ωB97X-D3(BJ) run on reactant complex of the gas-phase protolysis MoOCl4 + HN(CH3)2 → MoO(N(CH3)2)Cl3 + HCl, singlet finished: H-Cl distance (bond that the reaction forms) = 2.71 Å, H-Cl Mayer bond order (bond that the reaction forms) = 0.00
ωB97X-D3(BJ) run on pre-reactive complex for the protonolysis reaction AlCl3 + CH3OH → Al(CH3O)Cl2 + HCl in the gas phase, singlet finished: H-Cl distance (bond that the reaction forms) = 2.94 Å, H-Cl Mayer bond order (bond that the reaction forms) = 0.00
ωB97X-D3(BJ) run on the transition state of the gas-phase protolysis SiHCl3 + CH3OH → SiHCl2OCH3 + HCl, singlet path finished: H-Cl distance (forming bond) = 1.72 Å, H-Cl Mayer bond order (forming bond) = 0.37
ωB97X-D3(BJ) run on gas-phase reaction HCl + cyclo[OSiH2OSiH2OSiH2OSiH2] → HOSiH2OSiH2OSiH2OSiH2Cl, second reactant: a molecular model of a siloxane ring of four Si; surface modeled: silica finished: H-Cl distance (reacting bond in the first reactant) = 1.28 Å, H-Cl Mayer bond order (reacting bond in the first reactant) = 0.99, Si-O distance (reacting bond in the second reactant) = 1.63 Å, Si-O Mayer bond order (reacting bond in the second reactant) = 1.12, Hirshfeld charge on the Si at the reaction site in the second reactant = 0.5 e
ωB97X-D3(BJ) run on gas-phase reaction WCl5 + SiH(OSiH3)3 → W(Si(OSiH3)3)Cl4 + HCl, second reactant: a molecular model of a hydride; surface modeled: silica finished: H-Cl distance (new bond in the second product) = 1.28 Å, H-Cl Mayer bond order (new bond in the second product) = 0.99
ωB97X-D3(BJ) run on TS structure for the gas-phase reaction between HfCl4 and SiH3NHSiH3 forming Hf(N(SiH3)2)Cl3 with loss of HCl, singlet path; second reactant: a molecular model of an imide bridge; surface modeled: silicon nitride (remark: another of the model's groups binds in the highest saddle, which may lie too low) finished: H-Cl distance (forming bond) = 1.35 Å, H-Cl Mayer bond order (forming bond) = 0.81
ωB97X-D3(BJ) run on reactant complex of the gas-phase reaction HfCp2Cl2 + C6H5OH → Hf(OC6H5)Cp2Cl + HCl, singlet; second reactant: a molecular model of a phenolic hydroxyl; surface modeled: an oxidised carbon mask, or a resist finished: H-Cl distance (bond that the reaction forms) = 2.40 Å, H-Cl Mayer bond order (bond that the reaction forms) = 0.06
ωB97X-D3(BJ) run on pre-reaction complex of the gas-phase silylation AlCl3 + SiH2Cl2 → Al(SiHCl2)Cl2 + HCl, singlet finished: H-Cl distance (bond that the reaction forms) = 3.10 Å, H-Cl Mayer bond order (bond that the reaction forms) = 0.00
ωB97X-D3(BJ) run on transition state for the gas-phase protolysis reaction PtCl2(CO)2 + CH3OH → Pt(CH3O)Cl(CO)2 + HCl, singlet path, step 1 of 2 finished: H-Cl distance (bond that the reaction forms) = 2.01 Å, H-Cl Mayer bond order (bond that the reaction forms) = 0.18
ωB97X-D3(BJ) run on SnCl4 + SiH2Cl2 → Sn(SiHCl2)Cl3 + HCl silylation transition state in the gas phase, singlet path finished: H-Cl distance (forming bond) = 1.63 Å, H-Cl Mayer bond order (forming bond) = 0.37
ωB97X-D3(BJ) run on transition state for the gas-phase protolysis reaction SiH2Cl2 + HN(CH3)2 → SiH2ClN(CH3)2 + HCl, singlet path finished: H-Cl distance (forming bond) = 1.58 Å, H-Cl Mayer bond order (forming bond) = 0.60
ωB97X-D3(BJ) run on the transition state of the gas-phase silylation SiCl4 + SiH4 → SiH3SiCl3 + HCl, singlet path finished: H-Cl distance (forming bond) = 1.68 Å, H-Cl Mayer bond order (forming bond) = 0.30